First-principles data

We ran PBE0-D3(BJ)//ωB97X-D3(BJ) on the gas-phase ion-pair formation e⁻ + TeCl(NEt2) → Te(NEt2)⁺ + Cl⁻ + e⁻ (remark: not checked against measurements; a ground state's spin is unsure) and found that its thermochemical threshold energy at 0 K is 6.49 eV.